First-principles data

Q: What does r²SCAN give for In4LaY intermetallic [F-43m] (remark: doubtful)?
A: The mean atomic volume is 26 A^3/atom.

Task: estimate the AM05 result for Zr3ScAg4 intermetallic [I4mm].
Answer: electronic DOS in a window of about ±0.2 eV centered on the Fermi energy 0.644 states/eV per atom

Q: What does r2SCAN+SOC give for Rb2LiBi [Cmcm] (+1% biaxial strain in the (001) plane)?
A: The mean atomic volume is 42 A^3/atom.

Q: What does HSEsol+SOC give for RhPtAs (rhodium platinum arsenide) [F-43m]?
A: The calculated energy gap is 0.0 eV.

Q: What does HSE06 give for Zr3AlC (zirconium aluminum carbide) [Pm-3m]?
A: The bulk modulus B is 147 GPa.

Q: What does HSE06 give for Ag2ZnGa intermetallic [I-4m2]?
A: The calculated energy gap is 0.0 eV.

Q: What does DSH+SOC give for NaAcSbH [P-6m2] (+1% uniaxial strain along [0001])?
A: The calculated min. direct gap is 1.360 eV.

Q: What does HSE06 give for VFeSb (vanadium iron antimonide) [P63/mmc]?
A: The electronic DOS in a window of about ±0.2 eV centered on the Fermi energy is 0.437 states/eV per atom.

Q: What does PET-MAD-S 1.6 (machine-learned potential) give for Ca2CdZnSe2S2 [C2] (remark: without LO-TO splitting)?
A: The highest phonon wavenumber at q = 0 (without LO–TO splitting) is 287 cm^-1.

Q: What does r²SCAN give for MgZr2Au3 intermetallic [P4/mmm] (on the lattice of MgTi2Au3)?
A: The electronic DOS in a window of about ±0.2 eV centered on the Fermi energy is 0.651 states/eV per atom.

Q: What does HSE12s give for LaMnSi3 (lanthanum manganese silicide) [I4mm] (remark: without LO-TO splitting)?
A: The highest phonon wavenumber at q = 0 (without LO–TO splitting) is 425 cm^-1.

Q: What does PBEsol give for YTaN2O [Ima2]?
A: The electron effective mass is 0.44 m₀.

Task: estimate the HISS result for Pb3ZnS4 (lead zinc sulfide) [P4/mmm].
Answer: electron effective mass 0.29 m₀

Q: What does HSE12 give for TaRu2 intermetallic [Cmmm]?
A: The electronic DOS in a window of about ±0.2 eV centered on the Fermi energy is 0.621 states/eV per atom, the Voigt–Reuss–Hill shear modulus is 111.9 GPa, the VRH Young's modulus is 297.9 GPa, the νH is 0.331, the speed of sound (longitudinal, polycrystalline) is 5.551 km/s and the shear sound speed (polycrystalline) is 2.791 km/s.

Q: What does r²SCAN give for VMnIrNi [Pmmm] (+2% uniaxial strain along [100], other dimensions held) (remark: doubtful)?
A: The minimum optical phonon frequency ω_min at the Γ point (imaginary modes negative) is 144.6 cm^-1.

Q: What does LDA (VWN) give for Hg4LaCd intermetallic [P4/mmm]?
A: The electronic DOS in a window of about ±0.2 eV centered on the Fermi energy is 0.626 states/eV per atom.

Task: estimate the PBEsol result for HgZnSn2Sb4 (mercury zinc tin antimonide) [I-4] (remark: without LO-TO splitting).
Answer: highest phonon wavenumber at q = 0 (without LO–TO splitting) 188 cm^-1

Task: estimate the PBEsol result for Rh2AlSi2 (rhodium aluminum silicide) [C2/m].
Answer: electronic DOS in a window of about ±0.4 eV centered on the Fermi energy 0.249 states/eV per atom

Q: What does PBEsol give for MnZnSe2 (manganese zinc selenide) [R-3m] (remark: not the ground state)?
A: The speed of sound (longitudinal, polycrystalline) is 4.231 km/s, the shear sound speed (polycrystalline) is 2.300 km/s and the θD from elastic constants is 288.4 K.

Q: What does PBEsol give for Ga3P2Sb [Imm2]?
A: The mean atomic volume is 23 A^3/atom.

Task: estimate the HSE06 result for AgAu2AsS4 [I-42m].
Answer: calculated energy gap 0.3 eV

Task: estimate the PBEsol result for HfTiZnIn [P4mm] (+2.4% biaxial strain in the (001) plane) (remark: doubtful: differences from other cells or methods may come from unequal k-meshes, smearings or other settings; without LO-TO splitting).
Answer: highest phonon wavenumber at q = 0 (without LO–TO splitting) 224 cm^-1

Q: What does r²SCAN give for In4As2NP [Cm]?
A: The cell length a is 15.07 Å, the b is 4.090 Å, the unit-cell parameter c is 7.066 Å, the ρ is 5.628 g/cm^3, the average nearest-neighbor distance ⟨dNN⟩ is 2.392 Å and the conventional unit cell angle β is 117.6 degrees.

Q: What does WC give for Mg2La2Pd intermetallic [I4/mmm]?
A: The calculated energy gap is 0.0 eV.

Task: estimate the HISS result for KNa2BiBr6 [R3] (+1.6% biaxial strain in the (0001) plane, other dimensions held).
Answer: minimum optical phonon frequency ω_min at the Γ point (imaginary modes negative) 42.65 cm^-1

Q: What does PET-OMat-S (machine-learned potential) give for KAlSe2 [R-3m]?
A: The elastic tensor component C44 is 22.59 GPa, the νH is 0.260, the speed of sound (longitudinal, polycrystalline) is 4.451 km/s, the shear sound speed (polycrystalline) is 2.536 km/s and the θD from elastic constants is 288.9 K.

Q: What does rev-vdW-DF2 give for HfTiSi2 [Amm2]?
A: The electronic DOS in a window of about ±0.2 eV centered on the Fermi energy is 0.312 states/eV per atom and the average band velocity magnitude at EF is 3.750 10⁵ m/s.

Task: estimate the r²SCAN result for Ba4Ge3O10 [I4/mmm].
Answer: mean atomic volume 13 A^3/atom

Task: estimate the PBEsol result for PdCu6Zn [P4/mmm].
Answer: mean atomic volume 12 A^3/atom

Task: estimate the vdW-DF3-opt2 result for Cd2Si2P3As [C2].
Answer: harmonic mean of the directional hole effective masses 0.222 m₀

Task: estimate the CAM-B3LYP result for Ba2TiSnO6 (barium titanium tin oxide) [Fm-3m].
Answer: mean atomic volume 13 A^3/atom

Task: estimate the LDA result for FeCr2S4 [C2/m] (at 3 GPa).
Answer: electronic DOS in a window of about ±0.2 eV centered on the Fermi energy 0.600 states/eV per atom